First-principles data

PBEsol on HSE06 geometries gives the sulfur–vacancy complex (S(N)–V(Ga)) in GaN (charge 0, spin 1, about C1 symmetry, nucleus: Ga with 4 N at 1.93 to 1.96 Å, 1.93 Å from the atom with the most spin, the lower in isotropic coupling's size of 2 such) a quadrupole coupling eQVzz/h of ⁶⁹Ga of 10.8 MHz and a net spin on the atom (in its Voronoi cell) of -0.001 electrons.